First-principles data

Within r2SCAN+SOC, MgIrP (P21/c) is found to have a computed band gap of 0.00 eV.

W substituting for Mo (site 2 of 2) in Y3MoO6 (R-3) (1 in 4) was studied in DFT-r2SCAN, where its largest atomic spin magnetic moment equals 1.985 μB.